Calculated properties

a BiOCl/CdPSe$_{3}$ heterobilayer was studied in r2SCAN+rVV10 with HSE06 band edges (remark: this method failed a lab check: barrier for holes), where its VBM of CdPSe$_{3}$ relative to BiOCl equals 1.97 eV.

Within r2SCAN+rVV10 with HSE06 band edges, an AlOCl/GeI$_{2}$ heterobilayer (remark: this method failed a lab check: barrier for holes) is found to have a VBM of GeI$_{2}$ relative to AlOCl of 2.66 eV.

a ZrSe$_{2}$/PtSTe heterobilayer was studied in r2SCAN+rVV10 with HSE06 band edges (remark: unreliable, as it has next to no gap; this method failed a lab check: barrier for holes), where its VBM of PtSTe relative to ZrSe$_{2}$ equals 0.801 eV.

Within r2SCAN+rVV10 with HSE06 band edges, SnS on PtSe2 (remark: this method failed a lab check: barrier for holes) is found to have a VBM of PtSe$_{2}$ relative to SnS of -0.513 eV.

Within r2SCAN+rVV10 with HSE06 band edges, a Mo$_{0.25}$W$_{0.75}$S$_{2}$/HfSe$_{2}$ heterobilayer (remark: this method failed a lab check: barrier for holes) is found to have a VBM of HfSe$_{2}$ relative to Mo$_{0.25}$W$_{0.75}$S$_{2}$ of 0.0962 eV.

a WS$_{2}$/SnSe$_{2}$ heterobilayer was studied in r2SCAN+rVV10 with HSE06 band edges (remark: this method failed a lab check: barrier for holes), where its VBM of SnSe$_{2}$ relative to WS$_{2}$ equals -0.640 eV.

WS2 on ZrNI was studied in r2SCAN+rVV10 with HSE06 band edges (remark: this method failed a lab check: barrier for holes), where its VBM of ZrNI relative to WS$_{2}$ equals 0.464 eV.

an YOBr/Bi$_{2}$Se$_{3}$ heterobilayer was studied in r2SCAN+rVV10 with HSE06 band edges (remark: this method failed a lab check: barrier for holes), where its VBM of Bi$_{2}$Se$_{3}$ relative to YOBr equals 1.71 eV.

Within r2SCAN+rVV10 with HSE06 band edges, MoSi2N4 on WSi2N4 (remark: this method failed a lab check: barrier for holes) is found to have a VBM of WSi$_{2}$N$_{4}$ relative to MoSi$_{2}$N$_{4}$ of 0.294 eV.

MgBr2 on WTeSe was studied in r2SCAN+rVV10 with HSE06 band edges (remark: this method failed a lab check: barrier for holes), where its VBM of WTeSe relative to MgBr$_{2}$ equals 2.67 eV.

GeSe on SnS was studied in r2SCAN+rVV10 with HSE06 band edges (remark: this method failed a lab check: barrier for holes), where its VBM of SnS relative to GeSe equals -0.109 eV.

a WSTe/MoTeSe heterobilayer was studied in r2SCAN+rVV10 with HSE06 band edges (remark: this method failed a lab check: barrier for holes), where its VBM of MoTeSe relative to WSTe equals -1.06 eV.

Within r2SCAN+rVV10 with HSE06 band edges, a PdSe$_{2}$/PtSe$_{2}$ heterobilayer (remark: this method failed a lab check: barrier for holes) is found to have a VBM of PtSe$_{2}$ relative to PdSe$_{2}$ of 0.140 eV.

MgCl2 on WSi2N4 was studied in r2SCAN+rVV10 with HSE06 band edges (remark: this method failed a lab check: barrier for holes), where its VBM of WSi$_{2}$N$_{4}$ relative to MgCl$_{2}$ equals 3.56 eV.

a SrFI/MgPSe$_{3}$ heterobilayer was studied in r2SCAN+rVV10 with HSE06 band edges (remark: this method failed a lab check: barrier for holes), where its VBM of MgPSe$_{3}$ relative to SrFI equals 0.618 eV.

Within r2SCAN+rVV10 with HSE06 band edges, a WSeTe/MoSSe heterobilayer (remark: this method failed a lab check: barrier for holes) is found to have a VBM of MoSSe relative to WSeTe of -0.866 eV.